Within CHGNet 0.3.0 (machine-learned potential), rock-salt SZn is found to have a K_0 of 88 GPa. Measurements on it find a bulk modulus of 85 GPa (high-pressure phase, extrapolated to zero pressure, diamond-anvil powder XRD).
trigonal Se3TeW2 (space group #156) (-3% uniaxial deformation along [11-20]) was studied in optB88-vdW, where its V/N equals 22.4 A^3/atom.
Within DFT-PBEsol, monoclinic Ge2S5Sb2 (space group #8) ((001)-plane biaxial strain: +2%, cell clamped out of plane) is found to have a strain-induced change in total energy of 5.809 meV atom⁻¹ and an average in-plane stress (tensile positive) of 2.086 GPa.
Within AM05, hexagonal Ca2SeTe (space group #187) (in the unit cell of Mn2SeTe) is found to have a calculated E_g^dir of 0.799 eV.